{"compound": "InAlO3", "space_group": "No. 160", "system": "(0001) in-plane biaxial strain of -1.5%", "method": "HSE06@PBE", "computed minimum direct energy gap [eV]": 4.359}
{"compound": "3C-SiC", "space_group": "F-43m", "system": "at 8 GPa", "method": "GW (G0W0@PBE)", "computed minimum direct energy gap [eV]": 5.678, "lab value": "SiC (3C, F-43m) at ambient pressure: smallest direct gap 6.0 eV (298 K)"}